First-principles data

crystal  symmetry  case  functional  density of states within about 0.4 eV of the Fermi energy [states/eV per atom]
ZrSi5C3Ge3  Pm, no. 6  at 4 GPa  PBE  0.292